Task: estimate the GGA-PBEsol result for a neutral Zn-on-Cd antisite in MgCdZnO3 [C2/m] (36-atom cell).
Answer: calculated largest gap near EF 0.629 eV and calculated E_gap (HOMO-LUMO) 0.629 eV

Task: estimate the rev-vdW-DF2 result for neutral antisite S on the Mo sublattice (S_Mo) in rhombohedral WMoS₃Te [R3m] (24-atom cell, chemical potentials of the pure elements) (remark: doubtful: it includes the strain energy of another functional's geometry).
Answer: energy of formation 4.1 eV

Task: estimate the GGA-PBEsol result for Cu substituting for Fe in FeRh2Se4 [P-1] (1 in 4).
Answer: lattice parameter a 3.678 Å, cell parameter along the b axis 6.271 Å, unit cell dimension c 6.359 Å, mean dopant-site bond length (CN = 8) 2.564 Å and change in average atomic volume 1.610 %

Task: estimate the GGA-PBEsol result for La2Pd3Pt9Sb2 [I4/mmm].
Answer: volume per atom 17 Å3/atom

Task: estimate the PET-MAD-S 1.6 (machine-learned potential) result for Na4Cd4As3P [P-43m].
Answer: VRH shear modulus G 27.43 GPa, VRH-averaged elastic modulus E 68.50 GPa, maximum zone-centre vibrational frequency of the computational cell 255.3 cm-1, mixing energy relative to NaCdAs and NaCdP in the F-43m structure 1.610 meV per atom, Poisson's ratio (Voigt–Reuss–Hill average) 0.249 and vL (polycrystal) 4.113 km s⁻¹

Task: estimate the SevenNet-0 (machine-learned potential) result for a neutral Br vacancy (Vac_Br) (next to 1 Mn and 2 V) in monoclinic V₂MnBr₆ [C2/m] (27-atom cell, chemical potentials of the pure elements) (remark: not the ground state; doubtful: it includes the strain energy of another functional's geometry).
Answer: energy of formation 2.6 eV

Q: What does HSE06 hybrid DFT give for a (10-10) film of ZrNi₂Si (roughly 10 angstroms thick, using the ordered phase's crystallographic axes, outermost nickel atoms replaced by platinum)?
A: The vacuum work function is 3.9 eV.

Task: estimate the HSE06 hybrid DFT result for InAl4AsPSb3 [Cm].
Answer: mixing energy relative to InAl₄As₂Sb₃ and InAl₄P₂Sb₃ in the Cm structure 0.459 meV per atom

Task: estimate the BLYP result for tetragonal Ti₃MoRu₂ [P4/mmm].
Answer: DOS within ~0.2 eV of EF 0.723 states/eV per atom

Task: estimate the rMS-RPBEl result for the (100) surface plane of monoclinic Mg₇In₂Ga₂ [C2/m] (3.4 Å thick).
Answer: vacuum work function 3.4 eV

Task: estimate the HSE06 hybrid DFT result for the (311) surface plane of α-Li₂O (5.5 Å thick).
Answer: electron affinity (EA) 1.1 eV

Q: What does GGA-PBEsol give for the (100) surface of GaAlAs2 [Imm2] (3.7 Å film)?
A: The vacuum work function is 5.5 eV.

Task: estimate the SevenNet-0 (machine-learned potential) result for Si6CSn2Ge3 [C2].
Answer: K0 74 GPa

Q: What does LAK give for Mn on the Ir site (Mn_Ir) in cubic NaBaIrH₆ [F-43m] (1 in every 4 substituted)?
A: The total spin magnetic moment of the cell is 2 μ_B and the largest single-site spin moment (m_max) is 2.228 μ_B.

Task: estimate the GGA-PBEsol result for Cd on the Mg site (Cd_Mg) (site 3 of 3) in orthorhombic Ba₂Mg₄Sn₃Ge [C222] (1 in every 12 substituted).
Answer: substitution energy 0.2 eV

Task: estimate the MACE-MPA-0 (machine-learned potential) result for the (11-20) surface plane of rhombohedral CoCu₅Al [R3m] (5.1 Å thick).
Answer: specific surface energy 1.4 J m⁻²